crystal; system; method; remark; result
gallium zinc oxide (amorphous, 1 Ga per 1 Zn); Ga atom (bonded to 4 O at 1.83 to 1.87 Å), defect-free, melt-quenched sample 8; r²SCAN with semicore states; "such values missed their lab check; a learned potential made the glass"; quadrupole coupling C_Q of ⁷¹Ga 21.5 MHz
indium gallium oxide (amorphous, 1 In per 1 Ga); "Ga atom (bonded to 5 O; 2.61 Å from the defect) at an O vacancy with one H 2.4 Å away (charge -1; as H on metal; the missing O was bonded to 1 In and 2 Ga; the metals nearest to the vacant site are Ga at 1.3 Å, In at 1.9 Å, Ga at 2.2 Å, Ga at 3.6 Å and In at 3.6 Å)"; HSE06 on r²SCAN geometries; "such values missed their lab check; a learned potential made the glass; metals trap two of the electrons, and in HSE06 such forms are almost never as stable as charge +1"; quadrupole coupling C_Q of ⁷¹Ga -21.2 MHz
indium gallium oxide (amorphous, 2 In per 1 Ga); Ga atom (bonded to 6 O at 1.93 to 2.30 Å), defect-free, melt-quenched sample 8; LAK on r²SCAN geometries; "such values missed their lab check; a learned potential made the glass"; quadrupole coupling C_Q of ⁷¹Ga 21.1 MHz
amorphous In-Ga-Zn oxide (In:Ga:Zn = 1:4:1); "Ga atom (bonded to 4 O; 3.41 Å from the defect) at interstitial H (charge +1; as a hydroxyl; nearest metals Ga at 2.3 Å, Ga at 2.6 Å, In at 2.7 Å, Zn at 3.0 Å and Ga at 3.2 Å)"; HSE06 on r²SCAN geometries; "such values missed their lab check; a learned potential made the glass"; quadrupole coupling C_Q of ⁷¹Ga -15.5 MHz
a-InGaZnO (In:Ga:Zn = 3:2:1); "Ga atom (bonded to 5 O; 3.67 Å from the defect) at an O vacancy (charge 0; the missing O was bonded to 2 In, 1 Ga and 1 Zn; nearest metals Zn at 1.5 Å, Ga at 1.7 Å, In at 2.2 Å, In at 2.7 Å and In at 3.2 Å)"; HSE06 on r²SCAN geometries; "such values missed their lab check; a learned potential made the glass"; quadrupole coupling C_Q of ⁷¹Ga 25.4 MHz
indium gallium oxide (amorphous, 1 In per 2 Ga); "Ga atom (bonded to 6 O; 2.57 Å from the defect) at interstitial H (charge -1; as a hydroxyl; nearest metals Ga at 2.5 Å, Ga at 2.6 Å, In at 2.9 Å, In at 3.1 Å and Ga at 3.3 Å)"; HSE06 on r²SCAN geometries; "such values missed their lab check; a learned potential made the glass; it may ionize in a larger cell; metals trap two of the electrons, and in HSE06 such forms are almost never as stable as charge +1"; quadrupole coupling C_Q of ⁷¹Ga -12.1 MHz
gallium zinc oxide (amorphous, 5 Ga per 1 Zn); Ga atom (bonded to 4 O at 1.81 to 1.87 Å) (the 2nd highest in coupling of 3 such), defect-free, melt-quenched sample 5; LAK on r²SCAN geometries; "such values missed their lab check; a learned potential made the glass; the sign means little, as η is near 1"; quadrupole coupling C_Q of ⁷¹Ga -7.0 MHz
amorphous Ga2O3; "Ga atom (neighbours O at 1.85, 1.87 and 1.91 Å; H at 1.54 Å; nearest metal Ga at 3.02 Å; 1.54 Å from the defect) at interstitial H (charge -1; as H on metal; nearest metals Ga at 1.5 Å, Ga at 2.2 Å, Ga at 2.7 Å, Ga at 2.8 Å and Ga at 2.9 Å)"; DFT (r2SCAN); "such values missed their lab check; a learned potential made the glass; usually not the lowest form at this charge"; "quadrupole coupling C_Q of ⁷¹Ga 23.4 MHz; field-gradient asymmetry η 0.82"